According to optPBE-vdW, CoNi3B4 (Cm) has an E_f of -0.24 eV/atom. According to r2SCAN, Ba3CaS4 (Cmmm) has an E_f of -2.38 eV/atom. At the HSE06 level, Rb4K4Ag4AsP3 (Cm) shows an E_f of -0.37 eV/atom. According to SevenNet-0 (machine-learned potential), NaAl2TaO6 (R-3) has an E_f of -2.73 eV/atom. At the r2SCAN level, RhCuAg7 (Imm2) shows an E_f of 0.11 eV/atom. According to SevenNet-0 (machine-learned potential), cadmium metastannate (R3c) has an E_f of -1.45 eV/atom. According to MACE-MPA-0 (machine-learned potential), chalcopyrite cadmium tin arsenide has an E_f of -0.13 eV/atom. Measurements on it find a formation enthalpy of -60.7 kJ/mol, or -0.157 eV/atom. According to PBEsol, RuCu (P-6m2) has an E_f of 0.34 eV/atom. According to r²SCAN+rVV10, an atomically thin sheet of In2SiS3 (P-1) (1-layer) (remark: doubtful: it includes the strain energy of another functional's geometry) has an E_f of -0.52 eV/atom. At the HSE06 level, Ba4SrCa2 (R-3m) shows an E_f of 0.02 eV/atom. At the HSE06 level, RuPdZnGa (F-43m) (remark: doubtful: it includes the strain energy of another functional's geometry) shows an E_f of -0.54 eV/atom. According to r2SCAN, Cs2K3CuBi2 (R3m) has an E_f of -0.43 eV/atom.